Computed values

1. SiO2(101) (α-cristobalite) with a surface hydroxyl density of 4.9 nm⁻² in the form of single silanols, etch step (*O)2SiF2 + HF(g) → (*O)SiF3 + *OH (HF breaking the Si-O back bond, with a neighbouring group of the surface as the proton's relay; once the site has reacted with 1 HF), 1.63 nm² cell: ωB97M-V//r2SCAN+rVV10 with a CCSD(T) cluster correction (remark: r2SCAN+rVV10 missed its lab check on barriers) activation energy Ea, referenced to the adsorbed state 1.77 eV, TS energy relative to separated reactants 1.26 eV, activation energy of the reverse reaction 1.66 eV